Computed values

Q: What does LAK on r²SCAN geometries give for an O atom (bonded to 1 In, 1 Ga and 1 Zn; 3.09 Å from the defect) at an O vacancy holding one H (charge -1; as H on metal; the missing O was bonded to 1 Ga and 3 Zn; nearest metals Zn at 2.0 Å, Ga at 2.2 Å, Zn at 2.5 Å, Zn at 2.5 Å and Zn at 2.7 Å) in amorphous InGaZnO4 of low density (5.53 g/cm³) (remark: such values missed their lab check; a learned potential made the glass; it may ionize in a larger cell; metals trap two of the electrons, and in HSE06 such forms are almost never as stable as charge +1)?
A: The ¹⁷O quadrupole coupling constant (C_Q) is 4.68 MHz.